Compound & Symmetry & Case & Method & Remark & Result \\
\hline
Y₂Sc₂AlN₅ & C2/m & - & r²SCAN+rVV10 & - & electron effective mass 0.27 m0 \\
Na₂TeI₆ & R3̄ & - & DFT-LDA & doubtful & harmonic mean of the directional hole effective masses 1.490 m0 \\
(100)-oriented Mn₅Al surface & Cmmm & film thickness 7.8 Å & PBEsol+DMFT & - & maximum PM-phase persistent d-shell moment 3.545 μB; max. instantaneous d moment 3.697 μB \\
ZrInAl₂ & I4̄m2 & - & hybrid DFT (HSE06) & doubtful: it includes the strain energy of another functional's geometry & ΔH_f -0.43 eV/atom \\
WCrB & Pnma & (001) surface, 10.6 Å film & DFT (PBEsol) & - & N(E) within ~0.2 eV of E_F 0.665 states/eV per atom \\
MgCdSTe & I212121 & neutral O interstitial, 32-atom cell & CAM-B3LYP & - & calculated largest spacing between adjacent energy levels near the Fermi level 4.795 eV; calculated energy separation between the highest filled and lowest empty states 4.795 eV \\
Ca₄AlSn₃ & I4/mcm & - & DFT (PBEsol) & - & N(E) within ~0.4 eV of E_F 0.291 states/eV per atom; Voigt–Reuss–Hill shear modulus 26.26 GPa; VRH Young's modulus 65.33 GPa; C11 72.66 GPa; C12 35.27 GPa; C13 18.42 GPa \\
Ru₃Ir & Imm2 & - & PET-OMAD-S (machine-learned potential) & - & average volume per atom 13.5 A^3/atom \\
AlB2-type VB2 & P6/mmm & (10-11) surface, 7.8 Å film & DFT (PBEsol) & - & N(E) within ~0.2 eV of E_F 0.366 states/eV per atom \\
HfSnS₄ & C2/c & two-dimensional structure, 2 layers thick & HSE06+D3 & - & electron effective mass 0.43 m0 \\
ZnCd₅O₆ & P31m & - & B1WC & - & mixing energy relative to ZnO and CdO in the P63mc structure 6.977 meV atom⁻¹ \\
MnFePd₂Ni₄ & Pmm2 & neutral Pd on the Fe site, 32-atom supercell, referenced to the pure elements & DFT (PBEsol) & - & defect formation enthalpy ΔH_f 0.55 eV \\